Computed values

Q: What does r2SCAN-D4/SMD//B3LYP-D4 give for the breaking of the Si-O bond in a cluster model of SiO2, Si(OSiH3)2F-OSiH3, on reaction with H2SO4 in the aqueous phase (3 further explicit waters, etchant at 1 mol/L, its parts already together, associative path) (remark: this method missed its lab check; in ωB97M-V/SMD it lies below a neighboring minimum, so is no barrier from that side)?
A: The ΔG of TS2 vs. separated reactants (H transfer, 25 °C) is 65.5 kJ/mol and the free energy of the third transition state (Si-O bond breaking) with respect to the isolated reactants at 25 °C is 74.7 kJ/mol.

Task: estimate the LC-ωPBE-D3(BJ)/SMD//B3LYP-D4 result for the rupture of the Si–N bond of Si(NHSiH3)(OSiH3)(OH)-NHSiH3 (a model cluster for silicon oxynitride) by a water molecule with the aid of H3PO4 in aqueous solution (3 further explicit waters, etchant at 1 mol/L, associative path) (remark: this method missed its lab check; in ωB97M-V/SMD it lies below a neighboring minimum, so is no barrier from that side).
Answer: ΔG of TS2 vs. separated reactants (H transfer, 25 °C) 30.1 kJ/mol

Task: estimate the ωB97M-V/SMD//B3LYP-D4 result for HCl-mediated Sn–O bond scission in aqueous Sn(CH3)(OH)2-OSn(OH)2CH3 (a molecular model of a tin-oxo photoresist) (3 further explicit waters, etchant at 1 mol/L, its parts already together, a path on which the metal first binds the new group) (remark: this method missed its lab check; the vibrations don't confirm a saddle; includes the metal's uptake of water; the metal may hold too few waters; forms with a further bridge, which can be much lower, were left out).
Answer: G_rel(TS2) at 25 °C (Sn–O bond rupture, isolated reactants = 0) -51.7 kJ/mol

Q: What does r2SCAN-D4/SMD//B3LYP-D4 give for the aqueous cleavage of the B-N bond of B(OH)2-NHBH2 (a cluster model of boron nitride) by HF with H3O⁺ (3 further explicit waters, etchant at 1 mol/L, its parts already together, associative path) (remark: this method missed its lab check; in ωB97M-V/SMD it lies below a neighboring minimum, so is no barrier from that side)?
A: The ΔG of TS2 vs. separated reactants (H transfer, 25 °C) is 25.7 kJ/mol.

Q: What does ωB97M-V/SMD//B3LYP-D4 give for the splitting of the Si(OH)-Si bond by HF2⁻ at a (111)-type corner atom of a water-solvated ten-atom silicon cage with dangling bonds saturated by hydrogen (3 further explicit waters, etchant at 1 mol/L, associative path) (remark: this method missed its lab check; no saddle was found, so a constrained structure stands in for it)?
A: The Gibbs free energy of TS2 (Si–Si cleavage and H transfer) relative to the separated reactants at 25 °C is 62.7 kJ/mol.

Q: What does ωB97M-V/C-PCM//B3LYP-D4 give for bond-breaking attack by aqueous HF, with HCl present, on the Si–O bond of the low-k SiOCH model cluster Si(OSiH3)2(CH3)–OSiH3 (3 further explicit waters, etchant at 1 mol/L, its parts already together, associative path) (remark: this method missed its lab check; in ωB97M-V/SMD it lies below a neighboring minimum, so is no barrier from that side)?
A: The G_rel(TS2) at 25 °C (Si–O bond rupture, isolated reactants = 0) is 52.6 kJ/mol.

Q: What does PBE0-D3(BJ)/SMD//B3LYP-D4 give for the aqueous cleavage of the Si-N bond of Si(OH)3-N(SiH3)2 (a cluster model of silicon nitride) by water (helped by NH4⁺) (3 further explicit waters, etchant at 1 mol/L, associative path) (remark: this method missed its lab check; in ωB97M-V/SMD it lies below a neighboring minimum, so is no barrier from that side)?
A: The ΔG(TS2, Si–N cleavage + 2 H transfers) vs. separated reactants at 25 °C is 82.3 kJ/mol.

Q: What does PBE0-D3(BJ)/SMD//B3LYP-D4 give for B-O bond breaking by aqueous H3PO4 etchant in a B(OH)2-OSi(OH)3 cluster model of BSG (borosilicate glass) (2 further explicit waters, etchant at 1 mol/L, associative path) (remark: this method missed its lab check; in ωB97M-V/SMD it lies below a neighboring minimum, so is no barrier from that side)?
A: The ΔG of TS2 vs. separated reactants (H transfer, 25 °C) is 38.6 kJ/mol.

Task: estimate the ωB97M-V/C-PCM//B3LYP-D4 result for Si(OSiH3)2F–OSiH3 + H2O (aqueous Si–O cleavage assisted by H3PO4, SiO2 cluster model) (3 further explicit waters, etchant at 1 mol/L, associative path) (remark: this method missed its lab check; in ωB97M-V/SMD it lies below a neighboring minimum, so is no barrier from that side).
Answer: ΔG of TS2 vs. separated reactants (H transfer, 25 °C) 56.8 kJ/mol, ΔG‡ for H transfer via TS3 measured from the separated reactants at 25 °C 70.8 kJ/mol and ΔG(TS4) vs. separated reactants (Si–O cleavage, 25 °C) 60.6 kJ/mol

Task: estimate the r2SCAN-D4/SMD//B3LYP-D4 result for the Si–N bond-breaking reaction of Si(NH2)3-NH2 (a cluster representing silicon nitride) with HF and H3PO4 in water (3 further explicit waters, etchant at 1 mol/L, its parts already together, associative path) (remark: this method missed its lab check; in ωB97M-V/SMD it lies below a neighboring minimum, so is no barrier from that side).
Answer: ΔG of TS2 vs. separated reactants (H transfer, 25 °C) -103.0 kJ/mol

Task: estimate the LC-ωPBE-D3(BJ)/SMD//B3LYP-D4 result for HF-induced Hf–N bond rupture in the oxidized hafnium nitride surface model Hf(OH)3-NHHf(OH)3 under aqueous conditions (3 further explicit waters, etchant at 1 mol/L, a path on which the metal first binds the new group) (remark: this method missed its lab check; no saddle was found, so a constrained structure stands in for it; includes the metal's uptake of water; the metal may hold too few waters; forms with a further bridge, which can be much lower, were left out).
Answer: G_rel(TS2) at 25 °C (Hf–N bond rupture, isolated reactants = 0) -146.2 kJ/mol

Q: What does PBE0-D3(BJ)/SMD//B3LYP-D4 give for the aqueous cleavage of the Si-N bond of Si(NH2)2-NH in the ring Si(NH2)2NH(SiH2NH)2 (a cluster model of silicon nitride) by HF (3 further explicit waters, etchant at 1 mol/L, associative path) (remark: this method missed its lab check; in ωB97M-V/SMD it lies below a neighboring minimum, so is no barrier from that side)?
A: The ΔG of TS2 vs. separated reactants (H transfer, 25 °C) is 3.4 kJ/mol and the ΔG(TS4) vs. separated reactants (Si–N cleavage, 25 °C) is -6.9 kJ/mol.

Q: What does ωB97M-V/SMD//B3LYP-D4 give for H3O⁺-mediated Si–N hydrolysis in the SiN_x cluster model SiF3-NH2 in aqueous acid (3 further explicit waters, etchant at 1 mol/L, associative path) (remark: this method missed its lab check; in ωB97M-V/SMD it lies below a neighboring minimum, so is no barrier from that side; probably too high, as the hydronium must stay beside the bond)?
A: The ΔG of TS2 vs. separated reactants (H transfer, 25 °C) is 33.4 kJ/mol.

Q: What does PBE0-D3(BJ)/SMD//B3LYP-D4 give for Si–O bond scission in Si(OH)2F-OSiH3, a molecular model of SiO2, via acidic hydrolysis with H3O⁺ in water (2 further explicit waters, etchant at 1 mol/L, associative path) (remark: this method missed its lab check; in ωB97M-V/SMD it lies below a neighboring minimum, so is no barrier from that side; the vibrations don't confirm a saddle; probably too high, as the hydronium must stay beside the bond)?
A: The ΔG of TS2 vs. separated reactants (H transfer, 25 °C) is 74.6 kJ/mol.

Q: What does ωB97M-V/C-PCM//B3LYP-D4 give for the aqueous cleavage of the Si-N bond of Si(NHSiH3)2F-NHSiH3 (a cluster model of silicon nitride) by HO2⁻ (keeping its O-O bond) (3 further explicit waters, etchant at 1 mol/L, associative path) (remark: this method missed its lab check; in ωB97M-V/SMD it lies below a neighboring minimum, so is no barrier from that side)?
A: The ΔG of TS2 vs. separated reactants (H transfer, 25 °C) is 17.3 kJ/mol.

Task: estimate the ωB97M-V/C-PCM//B3LYP-D4 result for the aqueous cleavage of the Si-O bond of Si(OSi(OH)3)2(OH)-OSi(OH)3 (a cluster model of SiO2) by acid hydrolysis with H3O⁺ (3 further explicit waters, etchant at 1 mol/L, associative path) (remark: this method missed its lab check; in ωB97M-V/SMD it lies below a neighboring minimum, so is no barrier from that side; probably too high, as the hydronium must stay beside the bond).
Answer: ΔG of TS2 vs. separated reactants (H transfer, 25 °C) 89.9 kJ/mol

Q: What does ωB97M-V/SMD//B3LYP-D4 give for the aqueous cleavage of the Si-N bond of Si(NH2)F2-NH2 (a cluster model of silicon nitride) by H3PO4 (3 further explicit waters, etchant at 1 mol/L, associative path) (remark: this method missed its lab check; in ωB97M-V/SMD it lies below a neighboring minimum, so is no barrier from that side)?
A: The ΔG of TS2 vs. separated reactants (H transfer, 25 °C) is 25.4 kJ/mol and the Gibbs free energy of the fifth transition state (2 H transfers) relative to the separated reactants at 25 °C is -77.6 kJ/mol.

Q: What does LC-ωPBE-D3(BJ)/SMD//B3LYP-D4 give for the aqueous cleavage of the Si-Si bond of Si(SiH3)F2-SiH3 (a cluster model of silicon) by water (helped by ethylenediamine) (3 further explicit waters, etchant at 1 mol/L, associative path) (remark: this method missed its lab check; in ωB97M-V/SMD it lies below a neighboring minimum, so is no barrier from that side)?
A: The ΔG of TS2 vs. separated reactants (H transfer, 25 °C) is -23.0 kJ/mol.

Q: What does PBE0-D3(BJ)/SMD//B3LYP-D4 give for the aqueous cleavage of the Si-C bond of Si(OH)3-C2H5 (a cluster model of a low-k film, as made or after a plasma) by water (3 further explicit waters, in pure water, dissociative path) (remark: this method missed its lab check; no saddle was found, so a constrained structure stands in for it)?
A: The Gibbs energy of the Si–O bond-forming transition state (TS2) at 25 °C measured from the reactants at infinite separation is 131.6 kJ/mol.

Task: estimate the ωB97M-V/SMD//B3LYP-D4 result for the aqueous-phase attack of the NH2O⁻ ion that cleaves the Si–N bond of Si(NHSiH3)2F-NHSiH3 (a cluster representing silicon nitride) (3 further explicit waters, etchant at 1 mol/L, associative path) (remark: this method missed its lab check; in ωB97M-V/SMD it lies below a neighboring minimum, so is no barrier from that side).
Answer: ΔG of TS2 vs. separated reactants (H transfer, 25 °C) 20.9 kJ/mol

Task: estimate the r2SCAN-D4/SMD//B3LYP-D4 result for the aqueous cleavage of the Si-O bond of Si(OH)F2-OSiH3 (a cluster model of SiO2) by water (helped by NH4⁺) (3 further explicit waters, etchant at 1 mol/L, associative path) (remark: this method missed its lab check; in ωB97M-V/SMD it lies below a neighboring minimum, so is no barrier from that side).
Answer: ΔG of TS2 vs. separated reactants (H transfer, 25 °C) 22.4 kJ/mol, ΔG‡ for H transfer via TS3 measured from the separated reactants at 25 °C 35.9 kJ/mol and ΔG(TS4) vs. separated reactants (Si–O cleavage, 25 °C) 44.4 kJ/mol

Q: What does r2SCAN-D4/SMD//B3LYP-D4 give for HCl-induced Nb–N bond rupture in the oxidized niobium nitride surface model NbO(OH)2-NHNbO(OH)2 under aqueous conditions (3 further explicit waters, etchant at 1 mol/L, its parts already together, a path on which the metal first binds the new group) (remark: this method missed its lab check; no saddle was found, so a constrained structure stands in for it; includes the metal's uptake of water; the metal may hold too few waters; forms with a further bridge, which can be much lower, were left out)?
A: The G_rel(TS2) at 25 °C (Nb–N bond rupture, isolated reactants = 0) is -51.6 kJ/mol.

Task: estimate the ωB97M-V/SMD//B3LYP-D4 result for the aqueous cleavage of the Si-O bond of Si(OH)2F-OSiH3 (a cluster model of SiO2) by water (3 further explicit waters, in pure water, associative path) (remark: this method missed its lab check; in ωB97M-V/SMD it lies below a neighboring minimum, so is no barrier from that side).
Answer: ΔG of TS2 vs. separated reactants (H transfer, 25 °C) 46.8 kJ/mol

Q: What does ωB97M-V/SMD//B3LYP-D4 give for the breaking of the Si-O bond in a cluster model of SiO2, Si(OSiH3)F2-OSiH3, on reaction with HF in the aqueous phase (3 further explicit waters, etchant at 1 mol/L, associative path) (remark: this method missed its lab check; in ωB97M-V/SMD it lies below a neighboring minimum, so is no barrier from that side)?
A: The ΔG of TS2 vs. separated reactants (H transfer, 25 °C) is 32.3 kJ/mol.

Task: estimate the LC-ωPBE-D3(BJ)/SMD//B3LYP-D4 result for the aqueous cleavage of the Si-N bond of SiF3-NHSiH3 (a cluster model of silicon nitride) by water (helped by acetic acid) (3 further explicit waters, etchant at 1 mol/L, associative path) (remark: this method missed its lab check; in ωB97M-V/SMD it lies below a neighboring minimum, so is no barrier from that side).
Answer: ΔG of TS2 vs. separated reactants (H transfer, 25 °C) 2.5 kJ/mol

Q: What does LC-ωPBE-D3(BJ)/SMD//B3LYP-D4 give for the aqueous cleavage of the Si-N bond of Si(OSi(OH)3)(OH)2-NHSiH3 (a cluster model of nitride with silica on it) by acid hydrolysis with H3O⁺ (3 further explicit waters, etchant at 1 mol/L, associative path) (remark: this method missed its lab check; in ωB97M-V/SMD it lies below a neighboring minimum, so is no barrier from that side)?
A: The ΔG of TS2 vs. separated reactants (H transfer, 25 °C) is 26.3 kJ/mol.

Q: What does LC-ωPBE-D3(BJ)/SMD//B3LYP-D4 give for H3O⁺-mediated Si–N hydrolysis in the SiN_x cluster model Si(OH)3-NH2 in aqueous acid (4 further explicit waters, etchant at 1 mol/L, associative path) (remark: this method missed its lab check; in ωB97M-V/SMD it lies below a neighboring minimum, so is no barrier from that side)?
A: The ΔG of TS2 vs. separated reactants (H transfer, 25 °C) is -13.7 kJ/mol.

Task: estimate the ωB97M-V/SMD//B3LYP-D4 result for the aqueous cleavage of the Si-As bond of SiH2(OH)-AsH2 (a cluster model of arsenic-doped silicon) by water (3 further explicit waters, in pure water, direct path with no adduct) (remark: this method missed its lab check; in ωB97M-V/SMD it lies below a neighboring minimum, so is no barrier from that side).
Answer: ΔG of TS2 vs. separated reactants (H transfer, 25 °C) 47.1 kJ/mol

Q: What does ωB97M-V/C-PCM//B3LYP-D4 give for the aqueous cleavage of the Si-N bond of SiF3-NHSiH3 (a cluster model of silicon nitride) by water (helped by NH4⁺) (3 further explicit waters, etchant at 1 mol/L, associative path) (remark: this method missed its lab check; in ωB97M-V/SMD it lies below a neighboring minimum, so is no barrier from that side)?
A: The ΔG of TS2 vs. separated reactants (H transfer, 25 °C) is 41.1 kJ/mol and the ΔG‡ for H transfer via TS3 measured from the separated reactants at 25 °C is 34.3 kJ/mol.

Q: What does PBE0-D3(BJ)/SMD//B3LYP-D4 give for aqueous Ge-Si scission with HF2⁻ as the etching species (GeH(SiH3)F-SiH3 cluster for SiGe) (3 further explicit waters, etchant at 1 mol/L, associative path) (remark: this method missed its lab check; no saddle was found, so a constrained structure stands in for it)?
A: The G_rel(TS2) at 25 °C (Ge–Si bond rupture, isolated reactants = 0) is 150.8 kJ/mol.

Q: What does r2SCAN-D4/SMD//B3LYP-D4 give for Ga–P bond scission in Ga(OH)2(H2O)-PH2, a molecular model of GaP, via acidic hydrolysis with H3O⁺ in water (4 further explicit waters, etchant at 1 mol/L, hydrolysis) (remark: this method missed its lab check; in ωB97M-V/SMD it lies below a neighboring minimum, so is no barrier from that side; includes the metal's uptake of water; the metal may hold too few waters)?
A: The G_rel(TS2) at 25 °C (Ga–P bond rupture, isolated reactants = 0) is -10.7 kJ/mol.

Q: What does ωB97M-V/SMD//B3LYP-D4 give for the aqueous cleavage of the Si-F bond of Si(OH)3-F by water (helped by NH4⁺) (3 further explicit waters, etchant at 1 mol/L, associative path) (remark: this method missed its lab check; in ωB97M-V/SMD it lies below a neighboring minimum, so is no barrier from that side)?
A: The ΔG of TS2 vs. separated reactants (H transfer, 25 °C) is 48.3 kJ/mol.